First-principles data

According to r²SCAN, C<sub>3</sub>Zn<sub>2</sub> (C2/m) has a mean distance from the Zn site to its 6 nearest neighbours of 2.300 Å.